At the r2SCAN level, Ti₃Al₅ (Pmmm, orthorhombic) shows a computed band gap of 0.00 eV.
At the r2SCAN level, C15 YIr₂ ((001) biaxial strain, ε = -1.5%) shows a computed band gap of 0.00 eV. As measured, unstrained YIr2 (Fd-3m) has a band gap of 0 eV (a metal, no gap).
At the r²SCANh level, ordered LiTa₀.₅Nb₀.₅O₃ (R-3, rhombohedral) shows a computed band gap of 4.02 eV.
At the PBE level, TiSi₂O₆ (C222, orthorhombic) (at 12 gigapascals) (remark: doubtful) shows a computed band gap of 4.44 eV.